{"compound": "hydroxylated m-ZrO₂(1̄11) surface (4.5 bridging OH/nm²)", "system": "tricarbonyl(trimethylenemethane)ruthenium adsorbed on a full inhibitor layer of aniline (bound by aniline + OH* → C6H6N* + H2O; 2.3 per nm²), 1.33 nm² slab cell, gas phase at 10 Pa", "method": "transition-state theory on HSE06-D3(BJ)//r2SCAN+rVV10", "remark": "not checked against measurements; with estimated vibrations", "log10 θ_eq of the intact molecule at 250 °C, neglecting reactions": -4.8}
{"compound": "amorphous SiO₂ surface with an OH density of 4.1 nm⁻²", "system": "HfCl4 adsorbed on a full inhibitor layer of benzotriazole (bound by benzotriazole + OH* → C6H4N3* + H2O; 2.1 per nm²), 1.45 nm² slab cell, gas phase at 10 Pa", "method": "transition-state theory on r2SCAN+rVV10", "remark": "not checked against measurements; one patch of a glass that a learned potential made; the slab has a lower form; with estimated vibrations", "log10 θ_eq of the intact molecule at 250 °C, neglecting reactions": -2.2}
{"compound": "a-Si₃N₄ with an areal density of 4.3 per nm² for NH₂ and 4.3 per nm² for NH", "system": "tetrakis(dimethylamido)hafnium adsorbed on a full inhibitor layer of 2,2,6,6-tetramethyl-3,5-heptanedione (enol) (bound by Hthd + NH2* → C11H19O2* + NH3; 1.7 per nm²), 1.16 nm² slab cell, gas phase at 10 Pa", "method": "transition-state theory on HSE06-D3(BJ)//r2SCAN+rVV10", "remark": "not checked against measurements; one patch of a glass that a learned potential made; the slab has a lower form; with estimated vibrations", "log10 θ_eq of the intact molecule at 250 °C, neglecting reactions": -9.4}
{"compound": "W(110) (clean surface)", "system": "bis(tert-butylimido)bis(dimethylamido)molybdenum adsorbed on a full inhibitor layer of 3-hexyne (bound by hexyne → C6H9* + ½ H2; 3.4 per nm²), less one molecule per cell,, 1.48 nm² slab cell, gas phase at 10 Pa", "method": "transition-state theory on r2SCAN+rVV10", "remark": "not checked against measurements; with estimated vibrations", "log10 θ_eq of the intact molecule at 250 °C, neglecting reactions": -7.7}
{"compound": "Ru(0001) (clean surface)", "system": "tricarbonyl(trimethylenemethane)ruthenium adsorbed on a full inhibitor layer of aniline (bound by aniline → C6H6N* + ½ H2; 1.9 per nm²), 1.57 nm² slab cell, gas phase at 10 Pa", "method": "transition-state theory on optB88-vdW//r2SCAN+rVV10", "remark": "not checked against measurements; with estimated vibrations", "log10 θ_eq of the intact molecule at 250 °C, neglecting reactions": 0.0}
{"compound": "clean TiN(100)", "system": "tetrakis(dimethylamido)zirconium adsorbed on a full inhibitor layer of bis(dimethylamino)dimethylsilane (bound by SiMe2(NMe2)2 → SiC4H12N* + C2H6N*; 1.1 per nm²), 1.78 nm² slab cell, gas phase at 10 Pa", "method": "transition-state theory on r2SCAN+rVV10", "remark": "not checked against measurements; with estimated vibrations", "log10 θ_eq of the intact molecule at 250 °C, neglecting reactions": -7.6}
{"compound": "amorphous TiO₂ surface with an OH density of 4.1 nm⁻²", "system": "HfCl4 adsorbed on a full inhibitor layer of bis(dimethylamino)dimethylsilane (bound by SiMe2(NMe2)2 + H* → SiC4H12N* + C2H7N; 2.0 per nm²), less one molecule per cell,, 1.46 nm² slab cell, gas phase at 10 Pa", "method": "transition-state theory on HSE06-D3(BJ)//r2SCAN+rVV10", "remark": "not checked against measurements; one patch of a glass that a learned potential made; with estimated vibrations", "log10 θ_eq of the intact molecule at 250 °C, neglecting reactions": 0.0}
{"compound": "amorphous HfO₂ surface with an OH density of 6.7 nm⁻²", "system": "HfI4 adsorbed on a full inhibitor layer of acetylacetone (enol) (bound by Hacac + OH* → C5H7O2* + H2O; 3.3 per nm²), 1.19 nm² slab cell, gas phase at 10 Pa", "method": "transition-state theory on ωB97M-V//r2SCAN+rVV10", "remark": "not checked against measurements; one patch of a glass that a learned potential made; the adsorbed precursor has a lower state, perhaps behind a barrier; with estimated vibrations", "log10 θ_eq of the intact molecule at 250 °C, neglecting reactions": -8.5}
{"compound": "amorphous MoO3 with 4.1 OH per nm² (a model of molybdenum's native oxide)", "system": "Mo(CO)6 adsorbed, 1.46 nm² cell, gas at 10 Pa", "method": "transition-state theory on rev-vdW-DF2//r2SCAN+rVV10", "remark": "not checked against measurements; one patch of a glass that a learned potential made", "log10 θ_eq of the intact molecule at 250 °C, neglecting reactions": -8.0}
{"compound": "bare Mo(110)", "system": "MoCl5 adsorbed on a full inhibitor layer of 2,2,6,6-tetramethyl-3,5-heptanedione (enol) (bound by Hthd → C11H19O2* + ½ H2; 1.3 per nm²), 1.54 nm² cell, gas at 10 Pa", "method": "transition-state theory on r2SCAN+rVV10", "remark": "not checked against measurements; with estimated vibrations", "log10 θ_eq of the intact molecule at 400 °C, neglecting reactions": 0.0}
{"compound": "amorphous Al₂O₃ surface with an OH density of 7.2 nm⁻²", "system": "trimethylaluminium adsorbed on a full inhibitor layer of bis(dimethylamino)dimethylsilane (bound by SiMe2(NMe2)2 + H* → SiC4H12N* + C2H7N; 1.8 per nm²), less one molecule per cell,, 1.11 nm² slab cell, gas phase at 10 Pa", "method": "transition-state theory on ωB97M-V//r2SCAN+rVV10", "remark": "not checked against measurements; one patch of a glass that a learned potential made; the slab has a lower form; with estimated vibrations", "log10 θ_eq of the intact molecule at 250 °C, neglecting reactions": 0.0}
{"compound": "a-WO₃ with 4.1 OH/nm² (W native oxide model)", "system": "pyridine adsorbed, 1.46 nm² slab cell, gas phase at 10 Pa", "method": "transition-state theory on optB88-vdW//r2SCAN+rVV10", "remark": "not checked against measurements; one patch of a glass that a learned potential made", "log10 θ_eq of the intact molecule at 250 °C, neglecting reactions": -1.9}